ZrF4 (β polymorph), (100) surface, reaction ZrI3* + F* + HI(g) → ZrI4* + HF(g) at a top Zr atom (originally bonded to 6 F), 1.54 nm² cell | rev-vdW-DF2//r2SCAN+rVV10 (remark: not checked against measurements) | reaction energy of the ligand's uptake 0.75 eV
fluorine-terminated m-HfO2(-111) with a F surface density of 18.3 nm⁻², reaction Hf* + F* + Ga(NMe2)3(g) → Hf(NMe2)* + GaF(NMe2)2(g) at a top Hf atom (originally bonded to already come out onto the surface, 6.3 Å from its site, and has 6 F), in a rebuilt form of the surface, 1.31 nm² cell | HSE06-D3(BJ)//r2SCAN+rVV10 (remark: not checked against measurements; the surface has many rebuilt forms, and lower ones may exist; the surface is metastable, as it has a lower form) | reaction energy of the ligand's uptake 0.17 eV
(10-14) surface of MnCl2, reaction Mn* + pyridine(g) → Mn(py)* (py = pyridine) at a top Mn atom (originally bonded to 5 Cl), 1.58 nm² cell | r2SCAN+rVV10 (remark: not checked against measurements) | reaction energy of the ligand's uptake -1.22 eV
HfF4(100) surface with one added formula unit of HfF4, reaction Hf* + F* + HBr(g) → HfBr* + HF(g) at the added Hf atom (originally bonded to 6 F), 1.52 nm² cell | RPBE//r2SCAN+rVV10 (remark: not checked against measurements) | reaction energy of the ligand's uptake 0.37 eV